Calculated properties

| compound | case | theory | remark | base-10 logarithm of the unimolecular rate constant from the adsorbed state in s⁻¹ at 250 °C |
|---|---|---|---|---|
| non-crystalline SiO$_2$ with 4.1 surface OH groups per square nanometer | reaction [C2H3O2]* + HfCp(NMe2)3 → NMe2* + [C2H3O2]Hf(C5H5)(NMe2)2 (HfCp(NMe2)3 = (cyclopentadienyl)tris(dimethylamido)hafnium) at a full inhibitor layer of acetic acid (bound by AcOH + OH* → C2H3O2* + H2O; 3.4 per nm²), 1.45 nm² cell, gas at 10 Pa | transition-state theory on ωB97M-V//r²SCAN+rVV10 | not checked against measurements; an unconfirmed saddle; one patch of a glass that a learned potential made; the slab has a lower form; with estimated vibrations | 2.2 |
| amorphous Si$_3$N$_4$ surface with 4.3 NH$_2$ nm⁻² and 4.3 NH nm⁻² | reaction N-[C2H6ClSi]* + Ru(EtCp)2 → N-Ru(EtCp)* + [C2H6ClSi]EtCp (Ru(EtCp)2 = bis(ethylcyclopentadienyl)ruthenium) at a full inhibitor layer of dichlorodimethylsilane (bound by SiMe2Cl2 + H* → SiC2H6Cl* + HCl; 2.6 per nm²), less one molecule per cell,, 1.16 nm² cell, gas at 10 Pa | transition-state theory on ωB97M-V//r²SCAN+rVV10 | not checked against measurements; from a constrained structure, not a true saddle; its edge-sharing tetrahedra may be unusually reactive; one patch of a glass that a learned potential made; the slab has a lower form; with estimated vibrations | -46.6 |
| non-crystalline HfO$_2$ with 6.7 surface OH groups per square nanometer | reaction O-H* + Hf(MeCp)2Me2 → O-Hf(MeCp)Me2* + MeCpH (Hf(MeCp)2Me2 = dimethylbis(methylcyclopentadienyl)hafnium) at a full inhibitor layer of (dimethylamino)trimethylsilane (bound by SiMe3(NMe2) + H* → SiC3H9* + C2H7N; 2.5 per nm²), 1.19 nm² cell, gas at 10 Pa | transition-state theory on HSE06-D3(BJ)//r²SCAN+rVV10 | not checked against measurements; from a constrained structure, not a true saddle; one patch of a glass that a learned potential made; with estimated vibrations | -24.7 |
| bare W(110) | reaction Ru(EtCp)(dmpd) → C14H19Ru* + H* (by C-H scission; Ru(EtCp)(dmpd) = (2,4-dimethylpentadienyl)(ethylcyclopentadienyl)ruthenium), 1.13 nm² cell, gas at 10 Pa | transition-state theory on rev-vdW-DF2//r²SCAN+rVV10 | this method missed its lab check on sticking probabilities; crowded by its periodic images; from a constrained structure, not a true saddle; the adsorbed molecule has a nearly broken bond; with estimated vibrations | -5.4 |